gas-phase reaction Al(OSiMe3)3 → Al(OSiMe3)2 + OSiMe3 | a collision-limit estimate on ωB97M(2)//PBE0-D3(BJ) (remark: not checked against measurements) | log₁₀ of the upper-bound high-pressure-limit rate coefficient in s⁻¹ at 200 °C -41.3 | log₁₀ of the upper-bound high-pressure-limit rate coefficient in s⁻¹ at 300 °C -30.5 | log₁₀ of the upper-bound high-pressure-limit rate coefficient in s⁻¹ at 400 °C -22.9
Q³ α-cristobalite SiO2(101) surface (4.9 SiOH nm⁻²), band of the symmetric Si-H stretch of SiH2 bonded to I and O (one mode per cell) at the reacting site before the step O-SiH2I* + H2O → O-SiH2(OH)* + HI (earlier: SiH2I2 binds at O-H and loses I as HI), 1.6 nm² cell | r2SCAN+rVV10 (remark: such values missed their lab check in r2SCAN+rVV10) | harmonic frequency ω 2265 cm⁻¹ | fundamental frequency in the Morse oscillator model 2187 cm⁻¹ | harmonic band position after H → D exchange 1619 cm⁻¹
Al3Sc (Pm-3m), Cl migration by the interstitial mechanism, under 1 bar each of HCl and H2, as if the solution stayed dilute and no compound formed | PBEsol + harmonic transition-state theory on rescaled r2SCAN geometries and vibrations (remark: not checked against measurements) | base-10 logarithm of the permeability in atoms per meter per second at 100 °C -42.3 | base-10 logarithm of the permeability in atoms per meter per second at 400 °C -15.6 | base-10 logarithm of the permeability in atoms per meter per second at 800 °C -3.1
Si dangling bond back-bonded to three Si atoms near the HfO2/Si(001) interface, 0.7 Å into the Si from interface 2, the lower (001) face of Si against HfO2 | HSE06 hybrid DFT (remark: one site in one model; this method failed its lab check; includes rebonding) | vertical (Franck–Condon) transition level from charge state 0 to -1, above EV of Si 0.66 eV | Franck-Condon shift in the final state of the 0 → -1 charge transition 0.61 eV | ΔQ = (Σ mi ΔR_i²)^½ between charge states 0 and -1 6.5 amu^½ Å